DFT results

Calculations on the reaction [C8H18O3P]* + Ru(tmm)(CO)3 → [C8H18O3P]Ru(tmm)(CO)2* + CO (Ru(tmm)(CO)3 = tricarbonyl(trimethylenemethane)ruthenium) at a full inhibitor layer of octylphosphonic acid (bound by OctPO3H2 + OH* → PC8H18O3* + H2O; 0.7 per nm²) on methylated a-SiO2 representing SiOCH, with surface densities of 2.8 nm⁻² for Si-CH3 and 1.4 nm⁻² for OH (1.45 nm² supercell) with r2SCAN+rVV10 (remark: an unconfirmed saddle; one patch of a glass that a learned potential made; the slab may have a lower form) yield a length of the reacting Ru–O bond in the transition-state structure of 2.73 Å and a length of the reacting Ru–C bond in the transition-state structure of 2.72 Å. Calculations on the reaction [C2H3O2]* + Ru(tmm)(CO)3 → [C2H3O2]Ru(tmm)(CO)2* + CO (Ru(tmm)(CO)3 = tricarbonyl(trimethylenemethane)ruthenium) at a full inhibitor layer of acetic acid (bound by AcOH → C2H3O2* + ½ H2; 7.6 per nm²) on clean (0001) facet of Ru (1.57 nm² supercell) with r2SCAN+rVV10 (remark: an unconfirmed saddle) yield a length of the reacting Ru–O bond in the transition-state structure of 2.68 Å and a length of the reacting Ru–C bond in the transition-state structure of 2.69 Å.